Computed values

* reaction MoOCl4* + SiI3* → MoOCl3* + SiClI3* on tetragonal MoSi2(110) with a mixed Mo/Si termination: harmonic transition-state theory on r2SCAN+rVV10//rev-vdW-DF2 (remark: the same calculation in rev-vdW-DF2 missed its lab check on barriers; close to its periodic image, so may depend on the cell's size) log10 of the forward rate constant in s⁻¹ at 200 °C, per site at unit coverages 1.5, log10 of the forward rate constant in s⁻¹ at 300 °C, per site at unit coverages 3.3, log10 of the forward rate constant in s⁻¹ at 400 °C, per site at unit coverages 4.5, 300 °C reverse rate constant per site at unit coverages, log10(k/s⁻¹) 1.3
* reaction AlI3* → AlI2* + I* on Al-terminated θ-CuAl2(001) precovered with 2.2 acac per nm², 1.83 nm² cell, acac: acetylacetonate: harmonic transition-state theory on optB88-vdW//rev-vdW-DF2 (remark: the same calculation in rev-vdW-DF2 missed its lab check on clean surfaces' barriers; the layer rearranges into a higher form than its reference, and a lower one may exist; the layer has a lower arrangement that the search missed; the surface itself rearranges; may be too fast, as any rise to the separated fragments isn't counted) log10 of the rate constant of the forward reaction in s⁻¹ at 200 °C 10.7, log10 of the rate constant of the forward reaction in s⁻¹ at 300 °C 11.1, log10 of the rate constant of the forward reaction in s⁻¹ at 400 °C 11.4
* CH3CH(a) → CH3C(a) + H(a) on the Al-terminated (100) face of NiAl: harmonic transition-state theory on r2SCAN+rVV10//rev-vdW-DF2 (remark: the same calculation in rev-vdW-DF2 missed its lab check on barriers) log10 of the rate constant of the forward reaction in s⁻¹ at 200 °C -0.5, log10 of the rate constant of the forward reaction in s⁻¹ at 300 °C 2.0, log10 of the rate constant of the forward reaction in s⁻¹ at 400 °C 3.7, 300 °C reverse rate constant per site at unit coverages, log10(k/s⁻¹) 0.6
* surface reaction HCOOH(ad) → HCOO(ad) + H(ad) on ethylbenzene-modified Ru(10-15) (1.8 molecules nm⁻²), 1.69 nm² cell, PhEt: ethylbenzene: harmonic transition-state theory on RPBE//rev-vdW-DF2 (remark: an adsorbed state may be short-lived) log10 of the rate constant of the forward reaction in s⁻¹ at 200 °C 9.1, log10 of the rate constant of the forward reaction in s⁻¹ at 300 °C 9.7, log10 of the rate constant of the forward reaction in s⁻¹ at 400 °C 10.2
* reaction Ti(N(CH3)2)3(Cp)* → Ti(CH3NCH2)(N(CH3)2)2(Cp)* + H* on Si-terminated C54-TiSi2(111) precovered with 8.8 Cl per nm², 1.82 nm² cell: harmonic transition-state theory on r2SCAN+rVV10//rev-vdW-DF2 (remark: the same calculation in rev-vdW-DF2 missed its lab check on clean surfaces' barriers; the surface itself rearranges; the layer rearranges into a lower form than its reference; an adsorbed state may be short-lived; counts from the reactant's rearranged layer; may include a further rebuilding of the surface; only an estimate, as no saddle converged; may be too fast, as any rise to the separated fragments isn't counted) log10 of the rate constant of the forward reaction in s⁻¹ at 200 °C 9.7, log10 of the rate constant of the forward reaction in s⁻¹ at 300 °C 10.0, log10 of the rate constant of the forward reaction in s⁻¹ at 400 °C 10.3
* the reaction Al(CH3CH(CH2)CH3)2* + ZrBr4* → Al(CH3CH(CH2)CH3)2Br* + ZrBr3* on Al-terminated D023-ZrAl3(110): harmonic transition-state theory on r2SCAN+rVV10//rev-vdW-DF2 (remark: the same calculation in rev-vdW-DF2 missed its lab check on barriers; further bonds break past the saddle) log10 of the forward rate constant in s⁻¹ at 200 °C, per site at unit coverages 4.5, log10 of the forward rate constant in s⁻¹ at 300 °C, per site at unit coverages 6.0, log10 of the forward rate constant in s⁻¹ at 400 °C, per site at unit coverages 7.1, 300 °C reverse rate constant per site at unit coverages, log10(k/s⁻¹) 10.5
* the reaction Rh(EtCp)(chd)* + O* → Rh(EtCp)* + cyclo[CH(O)CHCH2CH2CHCH]* on Rh(100), chd: 1,3-cyclohexadiene: harmonic transition-state theory on optB88-vdW//rev-vdW-DF2 (remark: the same calculation in rev-vdW-DF2 missed its lab check on barriers; the path may rise further; only an estimate, as no saddle converged) log10 of the forward rate constant in s⁻¹ at 200 °C, per site at unit coverages 7.3, log10 of the forward rate constant in s⁻¹ at 300 °C, per site at unit coverages 8.2, log10 of the forward rate constant in s⁻¹ at 400 °C, per site at unit coverages 8.9, 300 °C reverse rate constant per site at unit coverages, log10(k/s⁻¹) -7.9
* decomposition of surface-bound CH3CH2I to surface-bound CH2CH2I and H on Mo(110) with 10.7 coadsorbed O atoms per nm², 1.12 nm² cell: harmonic transition-state theory on optB88-vdW//rev-vdW-DF2 (remark: the same calculation in rev-vdW-DF2 missed its lab check on clean surfaces' barriers; the layer has a lower arrangement that the search missed; the barrier may be too high, as the path starts above the reactants' lowest state; the layer rearranges into a higher form than its reference, and a lower one may exist; further bonds break past the saddle) log10 of the rate constant of the forward reaction in s⁻¹ at 200 °C -0.3, log10 of the rate constant of the forward reaction in s⁻¹ at 300 °C 1.8, log10 of the rate constant of the forward reaction in s⁻¹ at 400 °C 3.2
* reaction SiH3CH3* → CH3* + SiH3* on Ni/Si-terminated NiSi(111) precovered with 1.3 iPr-amd per nm², 1.54 nm² cell, iPr-amd: N,N'-diisopropylacetamidinate: harmonic transition-state theory on rev-vdW-DF2 (remark: this method missed its lab check on clean surfaces' barriers; an adsorbed state may be short-lived; only an estimate, as no saddle converged) log10 of the rate constant of the forward reaction in s⁻¹ at 200 °C -1.9, log10 of the rate constant of the forward reaction in s⁻¹ at 300 °C 0.2, log10 of the rate constant of the forward reaction in s⁻¹ at 400 °C 1.8
* reaction acac* → CH3C(CH)O* + CH3CO* on Cu(111), acac: acetylacetonate: harmonic transition-state theory on r2SCAN+rVV10//rev-vdW-DF2 (remark: the same calculation in rev-vdW-DF2 missed its lab check on barriers) log10 of the rate constant of the forward reaction in s⁻¹ at 200 °C -0.6
* the reaction AlH3I* → AlH2I* + H* on Al/Cu-terminated η2-CuAl(001) (axes b < c < a): harmonic transition-state theory on optB88-vdW//rev-vdW-DF2 (remark: the same calculation in rev-vdW-DF2 missed its lab check on barriers) log10 of the rate constant of the forward reaction in s⁻¹ at 200 °C 5.9, log10 of the rate constant of the forward reaction in s⁻¹ at 300 °C 7.2, log10 of the rate constant of the forward reaction in s⁻¹ at 400 °C 8.1, 300 °C reverse rate constant per site at unit coverages, log10(k/s⁻¹) 8.4
* the reaction cyclo[CH2CH2CHCHCH2CHCHCH]* + O* → cyclo[CCH2CH2CHCHCHCH2CH]* + OH* on Ir(100): harmonic transition-state theory on RPBE//rev-vdW-DF2 log10 of the forward rate constant in s⁻¹ at 200 °C, per site at unit coverages 5.9, log10 of the forward rate constant in s⁻¹ at 300 °C, per site at unit coverages 7.1, log10 of the forward rate constant in s⁻¹ at 400 °C, per site at unit coverages 7.9, 300 °C reverse rate constant per site at unit coverages, log10(k/s⁻¹) 5.6
* decomposition of adsorbed CHC to adsorbed CH and adsorbed atomic carbon on Al-terminated Ni2Al3(10-11): harmonic transition-state theory on RPBE//rev-vdW-DF2 log10 of the rate constant of the forward reaction in s⁻¹ at 200 °C -1.5, log10 of the rate constant of the forward reaction in s⁻¹ at 300 °C 1.0, log10 of the rate constant of the forward reaction in s⁻¹ at 400 °C 2.8, 300 °C reverse rate constant per site at unit coverages, log10(k/s⁻¹) -11.6
* the reaction SiH2Br2* → SiHBr2* + H* on Si-terminated ZrSi2(021) (axes c < a < b): harmonic transition-state theory on rev-vdW-DF2 (remark: this method missed its lab check on barriers) log10 of the rate constant of the forward reaction in s⁻¹ at 200 °C 12.4, log10 of the rate constant of the forward reaction in s⁻¹ at 300 °C 12.5, log10 of the rate constant of the forward reaction in s⁻¹ at 400 °C 12.6, 300 °C reverse rate constant per site at unit coverages, log10(k/s⁻¹) 1.7, base-10 logarithm of the reactive sticking coefficient at 300 °C -0.2
* bond scission in Ta(NH2)I5* to give TaI5* and NH2* on the N-terminated ε-TaN(10-11) slab: harmonic transition-state theory on r2SCAN+rVV10//rev-vdW-DF2 (remark: the same calculation in rev-vdW-DF2 missed its lab check on barriers; the path may rise further; only an estimate, as no saddle converged; a reactant or product has no intact minimum) log10 of the rate constant of the forward reaction in s⁻¹ at 200 °C 9.7, log10 of the rate constant of the forward reaction in s⁻¹ at 300 °C 10.2, log10 of the rate constant of the forward reaction in s⁻¹ at 400 °C 10.5